First-principles data

- a free-standing (010) film of 6 cation layers cut from polar orthorhombic (Pca21) Hf0.5Zr0.5O2, polar axis c, Hf and Zr in alternate planes, 2×1 cell, bare, doped with 1 La for Hf and 1 interstitial H per 53 Å² cell, dopants in the second cation layer: PBEsol on r²SCAN+rVV10 geometries (remark: not checked against measurements) dopant solution energy (H$_2$O and hexagonal La$_2$O$_3$ consumed, monoclinic HfO$_2$ formed) -0.973 eV per La, ΔE$_{vac}$(doped) − ΔE$_{vac}$(undoped) with ΔE$_{vac}$ taken as dopant-side face minus far face -0.03 eV